First-principles data

Crystal  Case  Theory  Remark  Zr 3d5/2 binding energy shift relative to the substrate peak [eV]  Initial-state term of ΔEB(Zr 3d5/2) relative to the substrate line [eV]  Final-state component of the Zr 3d5/2 CLS (referenced to the substrate line) [eV]
OH-terminated m-ZrO2(-111) (4.5 bridging OH nm⁻²)  surface Zr atom (bonded to 6 O, and to F of the adsorbate; 1.6 Å below the adsorbate-free surface's top heavy atom) beside intact adsorbed XeF2, coverage 0.75 per nm²  r2SCAN ΔSCF on r2SCAN+rVV10 geometries  its lab check passed, but had no case like this; at best metastable, as a reacted form is lower; less sure for a transition metal in a compound  -0.15  -0.27  0.12